Q: What does r²SCAN+D3(BJ)-ATM give for Fr$_2$LuAgBr$_6$ (space group Fm-3m) (under uniaxial strain of +0.75% in the [110] direction) (remark: without LO-TO splitting)?
A: The highest zone-center phonon is 187 cm⁻¹.

When MnPd (CuAuI type, P4/mmm) is measured, the ordered moment is 4.4 μB (for Mn, 298 K, neutron diffraction).
Task: estimate the LAK result for L10 MnPd (space group P4/mmm).
Answer: density of states within about 0.4 eV of the Fermi level 0.306 states/eV per atom and largest spin moment on one atom 4.137 μB

As measured, CsF (Fm-3m) has a band gap of 9.8 eV (single crystal, direct).
Q: What does GW (G₀W₀@PBE) give for rock-salt CsF?
A: The calculated band gap is 8.22 eV.

Q: What does DFT-r2SCAN give for La$_4$YSi$_2$O$_{12}$ (space group Cm)?
A: The formation energy is -3.34 eV per atom.